First-principles data

At the LDA level, ordered Ge₁.₅Si₁.₅N₄ in No. 44 ((100) plane strained biaxially by +0.75%) shows a calculated bandgap of 1.96 eV.

According to LDA, ordered Zr₀.₇₅Ti₀.₂₅O₂ in No. 115 has a calculated bandgap of 2.27 eV.